First-principles data

* cubic MgFeNi6C (F-43m, cubic): r2SCAN meta-GGA crystal density 7.64 g cm⁻³, ΔE vs. competing phases 81 meV atom⁻¹, cohesive energy of the solid 4.72 eV atom⁻¹, density of states at the Fermi energy 0.65 per eV per atom
* cubic Sr2CrSbO6 (Fm-3m, cubic): DFT (PBE) crystal density 5.86 g cm⁻³, ΔE vs. competing phases 76 meV atom⁻¹, cohesive energy of the solid 5.08 eV atom⁻¹
* Cu3NiO4 (P-1): r2SCAN meta-GGA crystal density 6.69 g cm⁻³, cohesive energy of the solid 4.27 eV atom⁻¹
* monoclinic RbHgCl3 (C2/m, monoclinic): r²SCAN+rVV10 crystal density 4.46 g cm⁻³, cohesive energy of the solid 2.54 eV atom⁻¹
* ScFeSi (Pnma): DFT (PBE) crystal density 4.85 g cm⁻³, ΔE vs. competing phases 8 meV atom⁻¹, cohesive energy of the solid 5.21 eV atom⁻¹, density of states at the Fermi energy 1.17 per eV per atom
* GdAu2 (Fddd): r2SCAN meta-GGA crystal density 13.91 g cm⁻³, ΔE vs. competing phases 108 meV atom⁻¹, cohesive energy of the solid 4.37 eV atom⁻¹, density of states at the Fermi energy 0.54 per eV per atom
* triclinic Na4CuMn5O10 (P-1, triclinic): r2SCAN meta-GGA crystal density 4.61 g cm⁻³, ΔE vs. competing phases 49 meV atom⁻¹
* orthorhombic BiVO4 (Cmcm, orthorhombic): DFT (PBE) crystal density 7.02 g cm⁻³, ΔE vs. competing phases 187 meV atom⁻¹, cohesive energy of the solid 5.19 eV atom⁻¹; vs lab value: BiVO4 (pucherite, Pbcn): density 6.63 g/cm³ (calculated from unit cell, X-ray)
* cubic Ca3YMg4 (Im-3m, cubic), without spin polarization: DFT (PBE) crystal density 2.12 g cm⁻³, cohesive energy of the solid 2.07 eV atom⁻¹, density of states at the Fermi energy 1.05 per eV per atom
* monoclinic K2CS3 (C2/m, monoclinic): r2SCAN meta-GGA crystal density 1.92 g cm⁻³, ΔE vs. competing phases 119 meV atom⁻¹, cohesive energy of the solid 3.71 eV atom⁻¹
* TcCl4 (P2/c): r²SCAN+rVV10 crystal density 3.27 g cm⁻³, ΔE vs. competing phases -169 meV atom⁻¹, cohesive energy of the solid 3.42 eV atom⁻¹; vs lab value: TcCl4 (Pbca): density 3.3 g/cm³
* wurtzite GaP (P63mc): r2SCAN meta-GGA crystal density 4.13 g cm⁻³, ΔE vs. competing phases 9 meV atom⁻¹; vs lab value: GaP (F-43m): density 4.14 g/cm³